Simulation summary

Within HSE06 ΔSCF on r2SCAN geometries, the Sc-F pair (Sc$_{\mathrm{Zr}}$–F$_{\mathrm{O}}$) in monoclinic zirconia (charge 0, on the O site with 3 Zr at 2.05 to 2.16 Å, atom: O with 3 Zr at 2.13 to 2.25 Å and 1 Sc at 2.18 Å, 2.2 Å from the defect) (remark: such values missed their lab check) is found to have an O 1s BE shift referenced to the same crystallographic site in the pristine host of -0.26 eV and an O 1s core-level binding energy shift relative to the average over O sites in the perfect crystal of -0.01 eV.
An O atom (of a hydroxyl; neighbours In at 2.15 Å (which has 5 O), In at 2.30 Å (7 O), In at 2.56 Å (7 O); H at 0.967 Å; 0.97 Å from the defect) at interstitial H (charge -1; as a hydroxyl; nearest metals In at 2.6 Å, In at 2.6 Å, Ga at 2.8 Å, Ga at 2.9 Å and In at 2.9 Å) in a-InGaO (In:Ga = 2:1) was studied in r2SCAN ΔSCF (remark: a learned potential made the glass; it may ionize in a larger cell; metals trap two of the electrons, and in HSE06 such forms are almost never as stable as charge +1; includes a lasting rearrangement of the glass; without the cell's charged background, about 0.2 eV higher per unit of positive charge), where its O 1s BE shift vs. mean O BE of the defect-free film equals 0.65 eV.
Within r2SCAN ΔSCF, an O atom (neighbours Ga at 1.81 Å (which has 4 O), Zn at 1.94 Å (3 O), In at 2.09 Å (5 O); 2.86 Å from the defect) at an O vacancy (charge 0; the missing O was bonded to 1 Ga and 3 Zn; nearest metals Zn at 1.6 Å, Ga at 1.7 Å, Zn at 2.3 Å, Zn at 2.5 Å and In at 3.2 Å) in amorphous In-Ga-Zn oxide (In:Ga:Zn = 3:2:1) (remark: not checked against measurements; a learned potential made the glass) is found to have an O 1s BE shift vs. mean O BE of the defect-free film of 0.15 eV.